Simulation summary

Calculations on Se on Si's site next to Te on Si's site in diamond cubic Si (Fd-3m) (charge 0, atom: Te with 3 Si at 2.57 Å and 1 Se at 3.26 Å, part of the defect) with r2SCAN ΔSCF (remark: such values missed their lab check, which had only other elements; one k-point can split like atoms by about 0.3 eV) yield an initial-state component of the Te 3d XPS chemical shift, referenced to tellurium substituting for silicon in the +2 charge state of -1.61 eV.